Computed values

Crystal & Symmetry & Functional & Result \\
\hline
2H-NbS$_{2}$ & P6$_{3}$/mmc, No. 194 & r2SCAN+rVV10 & imaginary dielectric function ε$_{2}$ (interband only) at 0.5 eV 3.6; imaginary dielectric function ε$_{2}$ (interband only) at 0.75 eV 9.3; imaginary dielectric function ε$_{2}$ (interband only) at 1 eV 10; imaginary dielectric function ε$_{2}$ (interband only) at 1.25 eV 8.9; imaginary dielectric function ε$_{2}$ (interband only) at 1.5 eV 8.6; imaginary dielectric function ε$_{2}$ (interband only) at 2 eV 4.5 \\
SrAg$_{2}$Al$_{2}$ & P4/nmm, No. 129 & r2SCAN meta-GGA & atomic volume 22 Å³ per atom \\